| Compound | Space group | System | Method | Remark | Result |
|---|---|---|---|---|---|
| tetragonal tungsten bronze K0.6Li0.4NbO3 | P4/mbm, No. 127 | +3% equibiaxial strain in (110) | r²SCAN | - | directional harmonic mean hole mass ⟨1/mh*⟩⁻¹ 2.026 m_e; E(ε) − E(0) 25.95 meV per atom; average in-plane stress (tensile positive) 10.31 GPa |
| Sn4Hg2S3Te3 | Pm | at 4 GPa | r²SCAN | - | me* 0.18 m_e |
| intermetallic Co3PdPt2 | Amm2, No. 38 | - | PET-OMat-S (machine-learned potential) | - | Voigt–Reuss–Hill shear modulus 69.37 GPa; Hill-averaged Young's modulus 184.0 GPa; Poisson's ratio νH in the Hill approximation 0.326; longitudinal wave velocity of the polycrystalline aggregate 4.401 km s⁻¹; transverse elastic wave velocity in the polycrystal 2.235 km s⁻¹; θD from elastic constants 313.8 K |
| Pb2MgNSb | P4/mmm | - | SCAN | - | V/N 22.6 Å³/atom |
| CdInGaGeN4 | I-4 | -3% uniaxial strain along [100], other dimensions held | SOGGA11-X | - | calculated smallest direct gap 3.773 eV |
| RuI3 | C2/m | - | r²SCAN | - | near-Fermi-level density of states (DOS, window half-width ≈ 0.2 eV) 0.777 states/eV per atom; spin polarisation in the vicinity of the Fermi level -86.12 %; maximum local spin moment 0.652 μB |
| intermetallic MgScRhPt | P-42m, No. 111 | - | MACE-MPA-0 (machine-learned potential) | - | E_form -0.95 eV per atom |
| PtPdSi2 | P21/m | -3% biaxial strain in the (100) plane | r²SCAN | - | V/N 14.5 Å³/atom |
| ruthenium gallium boride Ru3Ga2B2 | Cmmm, No. 65 | cell parameters taken from Ru3Al2B2 | r²SCAN | - | near-Fermi-level density of states (DOS, window half-width ≈ 0.2 eV) 0.416 states/eV per atom; Voigt–Reuss–Hill shear modulus 77.76 GPa; Hill-averaged Young's modulus 212.6 GPa; Poisson's ratio νH in the Hill approximation 0.367; longitudinal wave velocity of the polycrystalline aggregate 6.111 km s⁻¹; transverse elastic wave velocity in the polycrystal 2.802 km s⁻¹ |
| TaSn2SSe5 | P3m1 | - | r2SCAN+D3(BJ) | doubtful: it includes the strain energy of another functional's geometry | E_form -0.59 eV per atom |
| LiAg2PSe4 | I-4, No. 82 | cell parameters taken from LiAg2SbSe4 | evGW0@r2SCAN | - | calculated smallest direct gap 2.262 eV |
| barium copper nickel fluoride BaCuNiF6 | C2, No. 5 | - | HSE | - | calculated band gap 4.21 eV |
| intermetallic URuGa5 | P4/mmm, No. 123 | - | PET-OMat-S (machine-learned potential) | not the ground state | E_form -0.34 eV per atom |
| intermetallic SrAu3Ga | I4mm, No. 107 | - | PBEsol+D3(BJ) | - | calculated band gap 0.00 eV |
| intermetallic Ti5Pt11 | P4mm, No. 99 | cell parameters taken from Ti5Al11 | GGA-PBEsol | - | near-Fermi-level density of states (DOS, window half-width ≈ 0.4 eV) 0.660 states/eV per atom |
| yttrium indium aluminum nitride YIn3AlN5 | Imm2, No. 44 | cell parameters taken from ScIn3AlN5 | HSE | - | calculated smallest direct gap 1.593 eV; directional harmonic mean hole mass ⟨1/mh*⟩⁻¹ 0.644 m_e; Voigt–Reuss–Hill shear modulus 46.80 GPa; Hill-averaged Young's modulus 129.2 GPa; Poisson's ratio νH in the Hill approximation 0.380; longitudinal wave velocity of the polycrystalline aggregate 6.218 km s⁻¹ |
| niobium ruthenium aluminum carbide Nb4RuAlC2 | P-6m2, No. 187 | - | SCAN | - | near-Fermi-level density of states (DOS, window half-width ≈ 0.2 eV) 0.445 states/eV per atom |
| Ca4GeTe2S3 | C2, No. 5 | - | HSE | - | shortest S–neighbor distance in the first coordination shell 2.390 Å; longest center-to-vertex distance in the S coordination polyhedron 3.058 Å |
| potassium cadmium mercury arsenide KCd2Hg2As3 | R-3m, No. 166 | - | vdW-DF-cx | - | V/N 25.5 Å³/atom |
| Np | P4/nmm, No. 129 | +2% equibiaxial strain in (001) | CHGNet 0.3.0 (machine-learned potential) | doubtful: it relaxed to a cell whose proportions differ from the given one's by over 8% | E(ε) − E(0) 6.029 meV per atom; average in-plane stress (tensile positive) 2.182 GPa |
| potassium indium bromide KInBr3 | R3, No. 146 | cell parameters taken from KInCl3 | GGA-PBEsol | - | me* 0.30 m_e |
| intermetallic NbMnIrAl | F-43m, No. 216 | - | r²SCAN | - | near-Fermi-level density of states (DOS, window half-width ≈ 0.2 eV) 0.041 states/eV per atom; Voigt–Reuss–Hill shear modulus 129.2 GPa; Hill-averaged Young's modulus 328.9 GPa; elastic stiffness constant C11 406.9 GPa; elastic stiffness constant C12 159.0 GPa; elastic stiffness constant C44 132.8 GPa |
| ordered Hg0.5Cd0.5Se | P3m1, No. 156 | - | r²SCAN | - | V/N 29.3 Å³/atom |
| ordered NaAlAs0.75P0.25 | P1, No. 1 | cell parameters taken from Na4In4As3P | HSE | - | calculated band gap 0.60 eV |